First-principles data

Within AM05, SrZn5 [P6/mmm] (remark: doubtful) is found to have a density of states within about 0.2 eV of the Fermi level of 0.347 states/eV per atom.
CaMgSe2 [R-3m] was studied in r2SCAN, where its mean electron mass equals 0.43 m_e.
PtAg3 [Pm-3m] was studied in WC (remark: doubtful), where its density of states within about 0.2 eV of the Fermi level equals 0.293 states/eV per atom.
LaYPd2Ga2 [P-3m1] was studied in MACE-MPA-0 (machine-learned potential) (remark: without LO-TO splitting), where its top optical phonon equals 179 cm-1.
BaSr2In [I4/mmm] was studied in PET-OMat-S (machine-learned potential) (remark: without LO-TO splitting), where its top optical phonon equals 102 cm-1.
Within MVS, ordered HgS0.6Te0.4 [I-4m2] is found to have a hole mass (harmonic mean over directions) of 0.185 m_e.
SiF4 [I-43m] (at 4 GPa) was studied in HSE06+BSE, where its binding energy of the lowest direct exciton equals 3.041 eV, its energy of the lowest bright exciton equals 8.855 eV and its refractive index at 589 nm with excitons equals 1.411.
Within r2SCAN, WCo3Al2 [P4/mmm] (ε_biax = +1.5% in the (001) plane) is found to have a strain normal to the (001) plane of -1.210 %.
La2Co2Al [Immm] was studied in MS-B86bl, where its energy of formation equals -0.18 eV/atom.
YCu5As [P4/mmm] was studied in vdW-DF3-opt2 (remark: doubtful: it includes the strain energy of another functional's geometry), where its energy of formation equals 0.10 eV/atom.
Within r2SCAN+rVV10, SrCaPbSnO6 [Pc] is found to have an energy of formation of -2.28 eV/atom.
Within PBEsol, MgZrPtAg [F-43m] is found to have a computed band gap of 0.00 eV.
Within HSE06, tin disulfide [P21] is found to have a volume of 30.8 Å³/atom.
Within HSE06, NaCaAsO4 [I-4] is found to have a computed band gap of 5.60 eV.
Within optB88-vdW, ZrSn2Te6 [P-31m] is found to have an energy of formation of -0.33 eV/atom.
Within r2SCAN, MgLu2GeO6 [R3] (lattice fixed to that of MgIn2GeO6) is found to have a mean distance to the nearest neighbour of 1.964 Å and a mean distance from the Lu site to its 6 nearest neighbours of 2.238 Å.
Ba2AgAuO4 [C2/m] was studied in PET-OMAD-S (machine-learned potential), where its volume equals 17.6 Å³/atom.
TiHf2O6 [P-31m] was studied in TM, where its hole mass (harmonic mean over directions) equals 0.817 m_e.
Within r2SCAN, MgAg2GeS4 [I-42m] is found to have a static permittivity of 8.2.
Ga4In2PSb5 [P3m1] (ε_biax = -2.4% in the (11-20) plane) was studied in MACE-MPA-0 (machine-learned potential), where its energy relative to the unstrained cell equals 10.38 meV/atom and its mean in-plane stress, positive in tension equals -2.328 GPa.
Na2LiAc3Sb3H3 [R32] was studied in r2SCAN (remark: doubtful), where its mean electronic relative permittivity equals 9.820 and its long-wavelength refractive index (mean over directions) equals 3.134.
Li4HF3 [Pm-3m] (+1.5% [110]/[001] shear strain) was studied in r2SCAN (remark: without LO-TO splitting), where its top optical phonon equals 987 cm-1.
KRb2Cu3AsP [R3m] was studied in HSE06, where its highest zone-centre vibration of the computed cell equals 346.2 cm⁻¹ and its energy of mixing from KRb2Cu3P2 and KRb2Cu3As2 in the R-3m structure equals 0.119 meV/atom.
Within EAM (force field), beta1-Cu3Al (ε_biax = +1% in the (111) plane) is found to have a lowest optical phonon at the zone centre (negative if imaginary) of 152.5 cm⁻¹.